V4N (space group No. 152), (01-11) slab / DFT (r2SCAN) / work function 4.15 eV
ZrNi2Be3 (space group No. 65), (221) slab, without spin polarization / DFT (r2SCAN) / work function 4.26 eV
Mo5B6 (space group No. 65), (170) slab / DFT (r2SCAN) / work function 4.95 eV
Tc4N (space group C2/m), (001) surface / DFT (r2SCAN) / work function 4.96 eV
CoNi (space group No. 51), (001) slab / DFT-PBEsol / work function 5.01 eV
NbV2W7 (space group P2/m), (012) surface / DFT (r2SCAN) / work function 4.13 eV
MnFe6CoRhPt (space group P4mm), (110) surface / DFT (r2SCAN) / work function 4.73 eV
Hf3P (space group No. 63), (130) slab / DFT (r2SCAN) / work function 3.95 eV
rock salt indium monotelluride, (100) slab / r²SCAN+rVV10 / work function 4.45 eV
ZrNi2RuBe2 (space group No. 65), (111) slab, without spin polarization / DFT (r2SCAN) / work function 4.55 eV
Lu2Ti4Ga3N3 (space group No. 63), (310) slab / DFT-PBEsol / work function 3.90 eV
Na3CuTa2Sb2O12 (space group No. 86), (001) slab / DFT (r2SCAN) / work function 5.63 eV